Computed values

| formula | case | method | remark | energy change on adsorption of the intact molecule (negative if bound) [eV] |
|---|---|---|---|---|
| amorphous HfO<sub>2</sub> surface with an OH density of 6.7 nm⁻² | H2O adsorbed on a full inhibitor layer of 1,2,4-triazole (bound by triazole + OH* → C2H2N3* + H2O; 4.2 per nm²), slab cell with a surface area of 1.19 nm² | r²SCAN+rVV10 | this method missed its lab check on layers' densities and losses; one patch of a glass that a learned potential made | -0.98 |
| bare Pt(111) slab | (2,4-dimethylpentadienyl)(ethylcyclopentadienyl)ruthenium adsorbed, slab cell with a surface area of 1.07 nm² | optB88-vdW//r²SCAN+rVV10 | not checked against measurements; its electronic state is in doubt; the adsorbed molecule has a nearly broken bond | -2.58 |